Calculated properties

crystal & case & functional & single-atom spring constant k_max along the stiffest direction with all other atoms clamped [eV/Å²] & self-force constant along the middle principal axis with the rest of the lattice frozen [eV/Å²] & on-site force constant along the softest direction (all other atoms fixed) [eV/Å²] & EZP(H) − EZP(D) in the harmonic approximation [meV] \\
\hline
4H-SiC & interstitial hydrogen atom next to a silicon vacancy (H_i–V_Si), 4H polytype, charge -2, C1 but nearly Cs symmetry, atom: the defect's H, with 1 C as neighbours & r²SCAN & 30.2 & 3.61 & 3.11 & 84 \\